Compound, Symmetry, Functional, Remark, Mixing enthalpy with respect to Amm2 HfZr3O8 and Amm2 HfTi3O8 [meV atom⁻¹]
Ti2ZrHfO8, No. 38, HSE06, doubtful: it includes the strain energy of another functional's geometry, 69.04